amorphous Ga2O3, O atom (neighbours Ga at 1.81 Å (which has 4 O), Ga at 1.85 Å (5 O), Ga at 1.96 Å (3 O); 2.5 Å from the defect) at an O vacancy (charge 0; the missing O was bonded to 2 Ga; nearest metals Ga at 1.4 Å, Ga at 1.6 Å, Ga at 2.7 Å, Ga at 3.6 Å and Ga at 3.6 Å), 1 eV line broadening, absolute energy scale set by the measured peak of ZnO by r²SCAN with half a core hole (remark: not checked against measurements; a learned potential made the glass) -> O K-edge absorption cross section at the 1st of 3 peaks 1.13 Mb, cross section at the 2nd of 3 maxima in the O K-edge NEXAFS 0.83 Mb, σ_peak (O K-edge XAS, peak 3 of 3) 0.70 Mb
an S vacancy with added H near the interface of amorphous Al2O3 on monolayer MoS2, 1.5 Å into the monolayer MoS2 from interface 1 by r²SCAN+rVV10 (remark: one site in one model; not checked against measurements) -> ΔE_pass vs. H2 molecules, Fermi level at the monolayer MoS2 midgap (exothermic < 0) -0.37 eV